{"formula": "α-SnO", "sg": "P4/nmm", "case": "Sn-site Pb (Pb_Sn), 1/16 substitution", "xc": "rVV10", "electronic density of states near the Fermi level (within about 0.4 eV) [states/eV per atom]": 0.028}
{"formula": "TiNb3Co7Cu", "sg": "R3m", "case": "Ag substituting for Cu, 1 in 4", "xc": "r2SCAN+rVV10", "electronic density of states near the Fermi level (within about 0.4 eV) [states/eV per atom]": 1.272}
{"formula": "FeRh2Al3", "sg": "P4/mmm", "case": "neutral Fe antisite on the Rh site (Fe_Rh), 24 atoms per supercell", "xc": "PBEsol", "electronic density of states near the Fermi level (within about 0.4 eV) [states/eV per atom]": 0.591, "spin polarization near EF [%]": -29.94, "total magnetization of the cell [μ_B]": 1.719, "largest local magnetic moment (spin contribution) [μ_B]": 0.611}
{"formula": "Zr6RhAl2", "sg": "P-62m", "case": "Al-site Si (Si_Al), 1/6 substitution", "xc": "mBEEF", "electronic density of states near the Fermi level (within about 0.4 eV) [states/eV per atom]": 0.971}
{"formula": "Cu2CdSiTe4", "sg": "Aem2", "xc": "OFR2", "electronic density of states near the Fermi level (within about 0.4 eV) [states/eV per atom]": 0.268}
{"formula": "Ti4InSnC2", "sg": "P-6m2", "case": "In-site Mg (Mg_In), 1/4 substitution", "xc": "mTASK", "electronic density of states near the Fermi level (within about 0.4 eV) [states/eV per atom]": 0.358}
{"formula": "IrAl5", "sg": "I4/mcm", "case": "neutral Kr in an interstitial position (Kr_i), 24 atoms per supercell", "xc": "r2SCAN", "electronic density of states near the Fermi level (within about 0.4 eV) [states/eV per atom]": 0.229}
{"formula": "GaSiTe4", "sg": "I-4", "case": "Br substituting for Te, 1 in 20", "xc": "optB88-vdW", "electronic density of states near the Fermi level (within about 0.4 eV) [states/eV per atom]": 0.589}